First-principles data

With PBEsol on HSE06 geometries, we obtain for C substituting for O paired with an O vacancy defect in beta-gallium oxide (charge +1, spin 1/2, on the O site with 3 Ga at a mean 1.91 Å and the O site with 4 Ga at a mean 2.01 Å, about Cs symmetry, nucleus: Ga with 4 O at 1.84 to 1.88 Å, 3.17 Å from the atom with the most spin) (remark: this charge is never the stable one; the isotropic part lacks core polarization) a Fermi contact term for ⁶⁹Ga of -8.86 MHz and an axial hyperfine coupling constant b of ⁶⁹Ga (with A∥ = a + 2b) of 0.59 MHz.
Calculations on As substituting for N in wurtzite gallium nitride in P63mc (charge +1, spin 1/2, about C1 symmetry, nucleus: Ga with 3 N at 1.91 to 1.93 Å and 1 As at 2.31 Å, 2.31 Å from the atom with the most spin) with PBEsol on HSE06 geometries (remark: the isotropic part lacks core polarization) yield a Fermi contact term for ⁶⁹Ga of -29.4 MHz and an axial hyperfine coupling constant b of ⁶⁹Ga (with A∥ = a + 2b) of 10.2 MHz.
Calculations on a Ga-on-Zn antisite defect paired with a Zn vacancy defect in InGaZnO4 (IGZO) in P2/m (Ga and Zn ordered in rows, charge 0, spin 1/2, about Cs symmetry, nucleus: Ga with 5 O at 1.86 to 2.15 Å, 4.47 Å from the atom with the most spin, mean of 2 alike) with HSE06 (remark: this charge is never the stable one; the isotropic part lacks core polarization) yield a Fermi contact term for ⁶⁹Ga of -6.79 MHz and an axial hyperfine coupling constant b of ⁶⁹Ga (with A∥ = a + 2b) of 0.42 MHz.